First-principles data

DFT (r2SCAN) run on hexagonal Pd6Al2P (P-62m) finished: Pd 4d projected DOS at the Fermi level (states/eV per Pd atom) = 0.20, Al 3p projected DOS at the Fermi level (states/eV per Al atom) = 0.32, P 3p projected DOS at the Fermi level (states/eV per P atom) = 0.44
DFT (r2SCAN) run on tetragonal Fe2Ni9Rh (P4/mmm) finished: reflectance at a wavelength of 450 nm = 69 %, reflectance at a wavelength of 550 nm = 67 %, reflectance at a wavelength of 633 nm = 68 %, reflectance at a wavelength of 650 nm = 68 %
DFT (r2SCAN) run on orthorhombic Sr3Pt2Zn3 (Cmcm) finished: reflectance at a wavelength of 450 nm = 54 %, reflectance at a wavelength of 550 nm = 51 %, reflectance at a wavelength of 633 nm = 52 %, reflectance at a wavelength of 650 nm = 54 %
DFT (r2SCAN) run on orthorhombic LaCu6Zn6 (Immm) finished: ratio of absorption cross-section to particle volume for a small sphere suspended in water at wavelengths of 400 to 700 nm = 21 μm²/μm³, ratio of absorption cross-section to particle volume for a small sphere suspended in water at wavelengths of 700 to 1350 nm = 3.1 μm²/μm³
DFT (r2SCAN) run on B19 AuCd finished: unscreened plasma energy of the conduction electrons = 8.87 eV, smallest principal Drude plasma energy ħω_p = 8.68 eV, negative of the ratio of the real to the imaginary part of the permittivity at 633 nm = 1.3, solar absorptivity of the opaque material = 16 %, daylight transmittance of a 10 nm film = 23 %, hyperbolic spectral bandwidth Δ(ħω) = 0.00 eV
DFT (r2SCAN) run on CaLa2Al2 (Cmmm) finished: avg. Bader charge (Ca) = 0.64 e, avg. Bader charge (La) = 0.98 e, avg. Bader charge (Al) = -1.28 e
DFT (r2SCAN) run on triclinic AgTiO3 (P-1) finished: Ag 4d orbital occupancy per atom = 9.4, occupied Ag 4d band centre relative to the VBM = -3.10 eV, Ti 3d orbital occupancy per atom = 2.0, occupied Ti 3d band centre relative to the VBM = -3.82 eV, O 2p orbital occupancy per atom = 4.9, occupied O 2p band centre relative to the VBM = -3.18 eV
DFT (r2SCAN) run on CaIn2 (Imma) finished: worst-axis ρ0λ = 33.0 ×10⁻¹⁶ Ω m²
r2SCAN+rVV10 run on hexagonal BaAgP (P63/mmc) finished: avg. Bader charge (Ba) = 1.34 e, avg. Bader charge (Ag) = -0.14 e, avg. Bader charge (P) = -1.19 e
DFT (r2SCAN) run on monoclinic Ag4SF2 (P2/m) finished: Ag 4d projected DOS at the Fermi level (states/eV per Ag atom) = 0.083, S 3p projected DOS at the Fermi level (states/eV per S atom) = 0.69, F 2p projected DOS at the Fermi level (states/eV per F atom) = 0.041
DFT (r2SCAN) run on orthorhombic RbK2AgO2 (Pnnm) finished: single-crystal elastic constant C11 = 27.8 GPa, single-crystal elastic constant C12 = 21.7 GPa, single-crystal elastic constant C13 = 19.1 GPa, single-crystal elastic constant C22 = 28.1 GPa, single-crystal elastic constant C23 = 18.8 GPa, single-crystal elastic constant C33 = 47.2 GPa
DFT (r2SCAN) run on V6MoAl (Amm2) finished: CIE 1976 lightness = 79, a* = 4, b* coordinate in CIELAB colour space = 0.00, C* = 4
DFT (r2SCAN) run on rhombohedral AgZnF3 (R-3c) finished: m*_DOS (electrons) = 0.43 m0, effective conduction band density of states (300 K) = 7.1e+18 per cm³, energy separation to the next conduction band = 3.99 eV, mh = 8.6 m0, mh* (DOS) = 30 m0, Nv at 300 K = 4.2e+21 per cm³
DFT (r2SCAN) run on tetragonal Y2ScZnN (P4/mmm) finished: plasma frequency = 2.11 eV, vF,rms = 2.05 ×10⁵ m/s, ρλ = 25.4 ×10⁻¹⁶ Ω m², ħω_p,min = 2.00 eV, largest intraband plasma frequency = 2.33 eV, ρλ along the most favorable axis = 21.2 ×10⁻¹⁶ Ω m²
r2SCAN+U run on monoclinic CsK2PuBr6 (P21/c) finished: avg. Bader charge (Cs) = 0.85 e, avg. Bader charge (K) = 0.87 e, avg. Bader charge (Pu) = 1.96 e, avg. Bader charge (Br) = -0.76 e
DFT (r2SCAN) run on tetragonal SrOs2P2 (I4/mmm) finished: single-crystal elastic constant C11 = 260 GPa, single-crystal elastic constant C12 = 112 GPa, single-crystal elastic constant C13 = 59.8 GPa, single-crystal elastic constant C33 = 93.8 GPa, single-crystal elastic constant C44 = 27.7 GPa, single-crystal elastic constant C66 = 128 GPa
r2SCAN+rVV10 shifted to the HSE06 gap run on rhombohedral CaThP2 (R-3m) finished: index of refraction at 589 nm for light polarized perpendicular to the c-axis = 3.58, RI at 589 nm (along c) = 3.21
DFT (r2SCAN) run on cubic Zn3Ga8 (Pm-3m) finished: Zn 3d projected DOS at the Fermi level (states/eV per Zn atom) = 0.016, Ga 4s projected DOS at the Fermi level (states/eV per Ga atom) = 0.083, Ga 4p projected DOS at the Fermi level (states/eV per Ga atom) = 0.29
DFT (r2SCAN) run on rhombohedral Ni3Cu2Si2 (R-3m) finished: mean atomic volume = 11.4 Å³ per atom
r2SCAN+rVV10 run on Ca5Te4Se (Immm) finished: Pugh ratio (K/G) = 1.50, longitudinal speed of sound = 4.38 km s⁻¹, shear sound velocity = 2.60 km s⁻¹, average sound speed v_avg = 2.88 km s⁻¹, Debye characteristic temperature = 274 K, κ_min = 0.54 W m⁻¹ K⁻¹
DFT (r2SCAN) run on monoclinic gallium tantalate (GaTaO4) (C2/m) finished: m*_DOS (electrons) = 2.0 m0, effective conduction band density of states (300 K) = 7.2e+19 per cm³, energy separation to the next conduction band = 0.18 eV, mh = 11 m0, mh* (DOS) = 18 m0, Nv at 300 K = 1.9e+21 per cm³
DFT (r2SCAN) run on trigonal ZnCm6Si2S14 (P3) finished: m*_DOS (electrons) = 1.6 m0, effective conduction band density of states (300 K) = 5.1e+19 per cm³, energy of the next same-spin conduction band above the lowest conduction band = 0.18 eV, separation between Ec↑ and Ec↓ = 0.02 eV, mh = 3.7 m0, mh* (DOS) = 6.1 m0
r2SCAN+U run on Ac3Cu2CoO9 (P-3m1) finished: avg. Bader charge (Cu) = 1.35 e, avg. Bader charge (Co) = 1.58 e, avg. Bader charge (Ac) = 2.29 e, avg. Bader charge (O) = -1.24 e
DFT (r2SCAN) run on orthorhombic Nb4Au (Fmmm) finished: mean atomic volume = 17.8 Å³ per atom
hybrid DFT (HSE06) run on monoclinic Cs2MoO2S2 (P21/c) finished: computed Eg (direct) = 3.36 eV, computed energy gap including spin-orbit interaction = 3.34 eV
DFT (r2SCAN) run on Na2MnIr2S6 (C2/m) finished: spin-orbit-corrected cohesive energy E_coh = 4.09 eV atom⁻¹
DFT (r2SCAN) run on monoclinic lithium gadolinium tetraphosphate (LiGdP4O12) (C2/c) finished: bulk elastic modulus = 60 GPa
r2SCAN shifted to the HSE06 gap run on orthorhombic scandium tantalate (ScTaO4) (Pnc2) finished: lowest photon energy with direct absorption coefficient α_dir ≥ 1 μm⁻¹ = 5.44 eV, computed onset energy in excess of the band gap Eg = 0.17 eV, lowest photon energy with direct absorption coefficient α_dir ≥ 10 μm⁻¹ = 5.83 eV, absorption coefficient at 589 nm from direct transitions = 0.00 per μm, ideal solar conversion efficiency of a 0.5 micron thick PV cell without phonon-assisted absorption = 0.0 %
DFT (r2SCAN) run on rhombohedral K2LiAlH6 (R-3m) finished: in-plane (ab) electron effective mass = 0.41 m0, electron effective mass along the c axis = 0.61 m0
r2SCAN+rVV10 run on monoclinic NpB2O6 (C2) finished: distance to the convex hull = 0.0 meV atom⁻¹, cohesive energy Ec = 6.61 eV atom⁻¹, crystal density = 5.26 g/cc, ΔEf with SOC = -2.768 eV atom⁻¹
DFT (r2SCAN) run on tetragonal YMg4Pt2 (P42/mnm) finished: single-crystal elastic constant C11 = 99.9 GPa, single-crystal elastic constant C12 = 54.8 GPa, single-crystal elastic constant C13 = 60.4 GPa, single-crystal elastic constant C33 = 95.8 GPa, single-crystal elastic constant C44 = 35.8 GPa, single-crystal elastic constant C66 = 23.5 GPa
r2SCAN+rVV10 run on triclinic C15H16N4O (P-1) finished: hole effective mass mh* at 15° from [010] = 3.2 m0, mh* (17° from a*) = 11 m0